## CaMgAu (Pnma)
r2SCAN, from the optical spectrum results
free-carrier plasma energy: 4.59 eV

## BaY3Zn4Se2 (R-3m)
r2SCAN results
calculated band-gap energy: 0.00 eV

## RbSeO2F (P212121)
r2SCAN results
ω_max(Γ) without LO-TO splitting: 907 1/cm
phonon frequency ω of the strongest Raman-active mode with 120 < ω < 400 cm⁻¹: 298 1/cm
Raman efficiency of the most intense line between 120 and 400 cm⁻¹: 29.2 10⁻⁹ per cm and steradian
total Raman dS/dΩ (non-LO modes, 120–400 cm⁻¹): 146.4 10⁻⁹ per cm and steradian
area of the most intense Raman band in the 120–400 cm⁻¹ range as a percentage of the full-spectrum area: 4 %

## Y3O4Br (R-3m)
r2SCAN, of the electrons alone, at long wavelengths results
refractive index: 1.991
refractive index anisotropy (Δn): 0.047

## Li2Mg4Hf9N14 (C2/m)
r2SCAN+rVV10, from the optical spectrum results
free-carrier plasma energy: 2.27 eV

## Ta2PdS6 (C2/m)
vdW-DF3-opt2 results
total magnetic moment per atom: 0.00 μB per atom

## MoB3 (R-3m)
r2SCAN results
formation energy per atom: -0.30 eV per atom

## Ba7PbCl16 (Fm-3m)
r2SCAN+rVV10 results
ρ: 3.78 g/cm³
ΔE vs. competing phases: 21 meV/atom
atomization energy per atom: 4.47 eV per atom